First-principles data

## InGaZnO4 (amorphous, low density, 5.24 g/cm³), In atom (with a share of the trapped electrons; neighbours O at 2.11, 2.15 and 2.18 Å; nearest metal Zn at 2.60 Å; 2.73 Å from the defect) at interstitial H (charge -1; as a hydroxyl; nearest metals Ga at 2.5 Å, Zn at 2.5 Å, In at 2.7 Å, Zn at 3.0 Å and In at 3.1 Å)
DFT (r2SCAN) results
remark: such values missed their lab check, which had only other elements; a learned potential made the glass; it may ionize in a larger cell; metals trap two of the electrons, and in HSE06 such forms are almost never as stable as charge +1; includes a lasting rearrangement of the glass; the sign means little, as η is near 1
¹¹⁵In quadrupole coupling C_Q (eQV_zz/h): 299 MHz
EFG asymmetry parameter η: 0.91

## amorphous In-Ga-Zn oxide (In:Ga:Zn = 4:2:3), In atom (bonded to 5 O; 3.13 Å from the defect) at an O vacancy holding one H (charge -1; as H on metal; the missing O was bonded to 2 In and 1 Ga; nearest metals In at 1.9 Å, In at 2.1 Å, Ga at 2.9 Å, In at 3.1 Å and Ga at 3.2 Å)
DFT (r2SCAN) results
remark: such values missed their lab check, which had only other elements; a learned potential made the glass; it may ionize in a larger cell; metals trap two of the electrons, and in HSE06 such forms are almost never as stable as charge +1; includes a lasting rearrangement of the glass
¹¹⁵In quadrupole coupling C_Q (eQV_zz/h): 192 MHz
EFG asymmetry parameter η: 0.15

## indium gallium oxide (amorphous, 3 In per 1 Ga), In atom (bonded to 6 O; 2.36 Å from the defect) at an O vacancy (charge +2; the missing O was bonded to 4 In and 1 Ga; nearest metals Ga at 2.2 Å, In at 2.2 Å, In at 2.4 Å, In at 2.5 Å and In at 2.6 Å)
DFT (r2SCAN) results
remark: such values missed their lab check, which had only other elements; a learned potential made the glass; includes a lasting rearrangement of the glass
¹¹⁵In quadrupole coupling C_Q (eQV_zz/h): 112 MHz
EFG asymmetry parameter η: 0.88

## amorphous In-Ga-Zn-O (In:Ga:Zn = 3:1:1), In atom (bonded to 6 O at 2.13 to 2.26 Å), defect-free, quenched sample 3
HSE06 on r²SCAN geometries results
remark: such values missed their lab check, which had only other elements; a learned potential made the glass
¹¹⁵In quadrupole coupling C_Q (eQV_zz/h): -198 MHz

## amorphous In-Ga-Zn-O (In:Ga:Zn = 2:1:1), In atom (bonded to 5 O; to 6 O without the defect; 2.29 Å from the defect) at an O vacancy (charge +2; the missing O was bonded to 2 In and 2 Zn; nearest metals Zn at 1.8 Å, Zn at 2.1 Å, In at 2.3 Å, In at 2.7 Å and Ga at 3.3 Å)
LAK on r²SCAN geometries results
remark: such values missed their lab check, which had only other elements; a learned potential made the glass; includes a lasting rearrangement of the glass
¹¹⁵In quadrupole coupling C_Q (eQV_zz/h): 195 MHz

## amorphous In-Ga-Zn-O (In:Ga:Zn = 1:2:1), In atom (neighbours O at 2.13, 2.14, 2.18, 2.21, 2.21 and 2.46 Å; nearest metal Zn at 3.22 Å; 2.63 Å from the defect) at interstitial H (charge +1; as a hydroxyl; nearest metals Zn at 2.4 Å, In at 2.6 Å, In at 2.6 Å, Ga at 2.9 Å and Ga at 3.0 Å)
HSE06 on r²SCAN geometries results
remark: such values missed their lab check, which had only other elements; a learned potential made the glass
¹¹⁵In quadrupole coupling C_Q (eQV_zz/h): 154 MHz
EFG asymmetry parameter η: 0.43

## amorphous In-Ga-Zn-O (In:Ga:Zn = 3:1:2), In atom (bonded to 5 O; 3.30 Å from the defect) at an O vacancy holding two H (charge 0; as two H on metals; the missing O was bonded to 4 In; nearest metals In at 1.9 Å, In at 2.2 Å, In at 2.4 Å, In at 2.4 Å and Ga at 3.4 Å)
HSE06 on r²SCAN geometries results
remark: such values missed their lab check, which had only other elements; a learned potential made the glass
¹¹⁵In quadrupole coupling C_Q (eQV_zz/h): -127 MHz

## amorphous In-Ga-Zn-O (In:Ga:Zn = 4:1:1), In atom (bonded to 5 O; to 6 O without the defect; 2.81 Å from the defect) at interstitial H (charge +1; as a hydroxyl; nearest metals In at 2.4 Å, In at 2.8 Å, In at 2.8 Å, In at 2.9 Å and Ga at 3.0 Å)
HSE06 on r²SCAN geometries results
remark: such values missed their lab check, which had only other elements; a learned potential made the glass
¹¹⁵In quadrupole coupling C_Q (eQV_zz/h): 376 MHz